Computed values

- HfZrSiBr₂ (P3m1): r2SCAN+rVV10, for the best-conducting or the mean polarisation energy of the lowest-lying plasmon mode for the most conducting or the mean polarization 18.85 eV
- NbPd₂ (Immm): r2SCAN+rVV10, for the best-conducting or the mean polarisation energy of the lowest-lying plasmon mode for the most conducting or the mean polarization 10.69 eV
- Ir₂ZnGe₃ (Pn3̄m): r2SCAN, for the best-conducting or the mean polarisation energy of the lowest-lying plasmon mode for the most conducting or the mean polarization 21.52 eV
- CaBi (Pm3̄m): r2SCAN, for the best-conducting or the mean polarisation energy of the lowest-lying plasmon mode for the most conducting or the mean polarization 2.44 eV
- Sr₂PtAgP₂ (Pmma): r2SCAN+rVV10, for the best-conducting or the mean polarisation energy of the lowest-lying plasmon mode for the most conducting or the mean polarization 13.61 eV
- NaCa₂Mg₅Pd₂ (P4/mbm): r2SCAN, for the best-conducting or the mean polarisation energy of the lowest-lying plasmon mode for the most conducting or the mean polarization 9.45 eV
- Cu₃ZnS₈ (R3̄): r2SCAN, for the best-conducting or the mean polarisation energy of the lowest-lying plasmon mode for the most conducting or the mean polarization 1.66 eV
- CaZnGe (P-6m2): r2SCAN, for the best-conducting or the mean polarisation (remark: above a zero of ε1 at 0.56 eV that is too damped to count) energy of the lowest-lying plasmon mode for the most conducting or the mean polarization 13.36 eV
- ZnAl (P63/mmc), wavelength: 633, thickness: 10: PBEsol, for the best-conducting or the mean polarisation energy of the lowest-lying plasmon mode for the most conducting or the mean polarization 14.87 eV
- SnSbTe (P3m1): r2SCAN, for the best-conducting or the mean polarisation energy of the lowest-lying plasmon mode for the most conducting or the mean polarization 15.46 eV
- CaC2-type LuC₂: r2SCAN, for the best-conducting or the mean polarisation energy of the lowest-lying plasmon mode for the most conducting or the mean polarization 3.10 eV
- MoO₂ (Pbcn): r2SCAN, for the best-conducting or the mean polarisation energy of the lowest-lying plasmon mode for the most conducting or the mean polarization 12.01 eV
- Mg₂Pt₂Al (I4/mmm), wavelength: 633, thickness: 10: r2SCAN, for the best-conducting or the mean polarisation energy of the lowest-lying plasmon mode for the most conducting or the mean polarization 17.57 eV
- SnP3 (R-3m): r2SCAN, for the best-conducting or the mean polarisation (remark: above a zero of ε1 at 1.13 eV that is too damped to count) energy of the lowest-lying plasmon mode for the most conducting or the mean polarization 17.98 eV
- Ba₂Hg (I4/mmm): r2SCAN+rVV10, for the best-conducting or the mean polarisation energy of the lowest-lying plasmon mode for the most conducting or the mean polarization 6.24 eV
- BaNb₂O₅ (Pmma): r2SCAN, for the best-conducting or the mean polarisation energy of the lowest-lying plasmon mode for the most conducting or the mean polarization 1.96 eV
- AcAlI (P3̄m1): r2SCAN, for the best-conducting or the mean polarisation energy of the lowest-lying plasmon mode for the most conducting or the mean polarization 11.28 eV
- BaSrSi4 (I-4m2): r2SCAN, for the best-conducting or the mean polarisation (remark: above a zero of ε1 at 0.69 eV that is too damped to count) energy of the lowest-lying plasmon mode for the most conducting or the mean polarization 12.90 eV
- LiOsB (P4/nmm): r2SCAN+rVV10, for the best-conducting or the mean polarisation (remark: above a zero of ε1 at 1.59 eV that is too damped to count) energy of the lowest-lying plasmon mode for the most conducting or the mean polarization 21.74 eV
- SrIn₄ (I4/mmm): r2SCAN, for the best-conducting or the mean polarisation energy of the lowest-lying plasmon mode for the most conducting or the mean polarization 10.95 eV
- TaO2 (I41/amd): r2SCAN, for the best-conducting or the mean polarisation energy of the lowest-lying plasmon mode for the most conducting or the mean polarization 2.88 eV
- Sr3In2Ge (Cmcm): r2SCAN+rVV10, for the best-conducting or the mean polarisation energy of the lowest-lying plasmon mode for the most conducting or the mean polarization 11.01 eV
- Rh4GeP (P4/mmm): r2SCAN, for the best-conducting or the mean polarisation energy of the lowest-lying plasmon mode for the most conducting or the mean polarization 21.89 eV
- Lu2In3Sn3 (R-3m): r2SCAN+rVV10, for the best-conducting or the mean polarisation energy of the lowest-lying plasmon mode for the most conducting or the mean polarization 13.35 eV